Q: What does r2SCAN give for tetragonal Nb3B2 (space group P4/mbm, No. 127)?
A: The average phonon frequency of the Nb atoms is 225 cm^-1 and the average phonon frequency of the B atoms is 524 cm^-1.

Q: What does r2SCAN+SOC give for orthorhombic SrCaZnSbAs (space group Cmc21, No. 36) (remark: The undoped crystal's own electrons and holes change the coefficient by 10 μV/K or more up to 10¹⁸ per cm³ at 900 K, and the second set's often at heavier doping and lower temperature too. Those values hang on the gap, and on giving electrons and holes the same relaxation time. r2SCAN usually makes a gap too narrow. HSE06 gives these bands a gap of 0.83 eV)?
A: The intrinsic electrical conductivity divided by the relaxation time at 300 K is 5.1e-06 ×10¹⁸ per Ω m s, the intrinsic electrical conductivity divided by the relaxation time at 600 K is 0.0065 ×10¹⁸ per Ω m s and the intrinsic electrical conductivity divided by the relaxation time at 900 K is 0.094 ×10¹⁸ per Ω m s.

Task: estimate the r2SCAN result for monoclinic CaYO2(O2) (space group Cm, No. 8).
Answer: computed smallest valence-to-conduction band separation at the same k-point 0.67 eV

Task: estimate the HSE06+SOC result for electron transport in olivine-type Mg2SiS4.
Answer: Seebeck coefficient at 900 K and a carrier concentration of 1e+18 cm⁻³ -575 μV K⁻¹, Seebeck coefficient at 900 K and a carrier concentration of 1e+19 cm⁻³ -379 μV K⁻¹, Seebeck coefficient at 900 K and a carrier concentration of 1e+20 cm⁻³ -201 μV K⁻¹ and Seebeck coefficient at 900 K and a carrier concentration of 1e+21 cm⁻³ -88 μV K⁻¹